First-principles data

compound; symmetry; system; method; remark; result
hexagonal Pd3Pt3GeSb2; P-62m, No. 189; (11-21) surface, slab: large; BEEF-vdW, on RPBE's structures; relaxed again to a volume 10% larger than its try's; "O adsorption energy (BEEF-vdW) 1.27 eV; OH adsorption energy (BEEF-vdW) 0.11 eV; ΔE_O* − ΔE_OH* (BEEF-vdW) 1.16 eV"
trigonal Hf2Zr2Hg2C3; P-3m1, No. 164; (0001) surface; BEEF-vdW, on RPBE's structures; -; O adsorption energy (BEEF-vdW) 1.56 eV
hexagonal Pd3Pt3BeTe2; P-62m, No. 189; (10-10) surface, slab: large; BEEF-vdW, on RPBE's structures; -; "O adsorption energy (BEEF-vdW) 1.66 eV; OH adsorption energy (BEEF-vdW) 0.50 eV; ΔE_O* − ΔE_OH* (BEEF-vdW) 1.16 eV"
monoclinic Pt7Sn3; C2/m, No. 12; (100) surface; BEEF-vdW, on RPBE's structures; -; "O adsorption energy (BEEF-vdW) 1.61 eV; CO adsorption energy (BEEF-vdW) -1.16 eV; ΔE_O* − ΔE_CO* (BEEF-vdW) 2.77 eV"
rhombohedral Co3Al4; R-3m, No. 166; (0001) surface; BEEF-vdW, on RPBE's structures; -; "O adsorption energy (BEEF-vdW) -0.76 eV; N adsorption energy (BEEF-vdW) -0.17 eV; nitrogen adsorption energy minus oxygen adsorption energy with the BEEF-vdW functional 0.59 eV"
monoclinic MnFe6Al3; P2_1/m, No. 11; (10-2) surface; BEEF-vdW, on RPBE's structures; -; O adsorption energy (BEEF-vdW) -0.92 eV
RbTa8C4Se8; R3m; (0001) surface; BEEF-vdW, on RPBE's structures; -; O adsorption energy (BEEF-vdW) 2.12 eV
YPt2B; P6222; (11-21) surface; BEEF-vdW, on RPBE's structures; -; O adsorption energy (BEEF-vdW) -2.81 eV
tetragonal La2SnSb2Te3; P4/nmm, No. 129; (001) surface, slab: large; BEEF-vdW, on RPBE's structures; relaxed again to a volume 9% larger than its try's; O adsorption energy (BEEF-vdW) 0.54 eV
tetragonal NiCu2Ag3Al2; P4/nmm, No. 129; (001) surface, slab: large; BEEF-vdW, on RPBE's structures; -; O adsorption energy (BEEF-vdW) 1.67 eV
MgPtSn; F-43m; (111) surface, slab: large; BEEF-vdW, on RPBE's structures; -; "O adsorption energy (BEEF-vdW) -0.11 eV; CO adsorption energy (BEEF-vdW) -0.80 eV; ΔE_O* − ΔE_CO* (BEEF-vdW) 0.69 eV"
Pt2GaGe; P21/m; (001) surface, slab: large; BEEF-vdW, on RPBE's structures; -; "O adsorption energy (BEEF-vdW) 0.93 eV; CO adsorption energy (BEEF-vdW) -0.53 eV; ΔE_O* − ΔE_CO* (BEEF-vdW) 1.47 eV"
rhombohedral ordered ScSb0.5As0.5; R-3m, No. 166; (10-14) surface, slab: large; BEEF-vdW, on RPBE's structures; -; O adsorption energy (BEEF-vdW) -0.46 eV
rhombohedral CoNi2; R-3m, No. 166; (0001) surface, slab: large; BEEF-vdW, on RPBE's structures; -; O adsorption energy (BEEF-vdW) 0.36 eV
YB6; Pm-3m; (111) surface; BEEF-vdW, on RPBE's structures; -; O adsorption energy (BEEF-vdW) -1.51 eV
cubic MnAs; Fm-3m, No. 225; (100) surface, slab: large; BEEF-vdW, on RPBE's structures; -; O adsorption energy (BEEF-vdW) 1.13 eV
trigonal Sc3HfHgB7; P-31m, No. 162; (0001) surface, slab: large; BEEF-vdW, on RPBE's structures; -; O adsorption energy (BEEF-vdW) 1.55 eV
orthorhombic Ba2PdHO2; Immm, No. 71; (001) surface; BEEF-vdW, on RPBE's structures; -; O adsorption energy (BEEF-vdW) 2.13 eV
cubic CaYPd6B; F-43m, No. 216; (111) surface, slab: large; BEEF-vdW, on RPBE's structures; -; O adsorption energy (BEEF-vdW) -0.17 eV
monoclinic Ag2NiAlO4; P2/m, No. 10; (100) surface, slab: large; BEEF-vdW, on RPBE's structures; -; "O adsorption energy (BEEF-vdW) 2.79 eV; OOH adsorption energy (BEEF-vdW) 3.61 eV; ΔE_O* − ΔE_OOH* (BEEF-vdW) -0.82 eV"
γ-Nb4N3; I4/mmm; (100) surface; BEEF-vdW, on RPBE's structures; -; O adsorption energy (BEEF-vdW) -1.65 eV